DFT results

compound	case	functional	remark	result
Si(111):H (1 H per top Si)	etch step (*Si)GeH2F → *SiF + GeH2(g) (GeH2 leaving), 1.15 nm² surface cell	rev-vdW-DF2//r2SCAN+rVV10	r2SCAN+rVV10 missed its lab check on barriers; the products lie above the transition state; the saddle covers only part of the step	activation barrier 1.29 eV; overall barrier (largest rise from any state to a later one, desorption included) 1.47 eV
α-cristobalite SiO2(101) slab terminated with F at an areal density of 4.9 nm⁻²	etch step (*O)SiF3 + H2O(g) → *OH + SiF3(OH)(g) (H2O breaking the last Si-O back bond; once the site has reacted with 2 HF), 1.63 nm² surface cell	rev-vdW-DF2//r2SCAN+rVV10	r2SCAN+rVV10 missed its lab check on barriers	activation barrier (from the adsorbed state) 1.27 eV; transition-state energy (relative to the separated reactants) 0.75 eV; reverse barrier (from the adsorbed products) 1.13 eV